Crystal & Symmetry & Functional & Formation energy per atom [eV/atom] \\
\hline
InAuSSe & R3m & PBE+D3(BJ) & -0.26 \\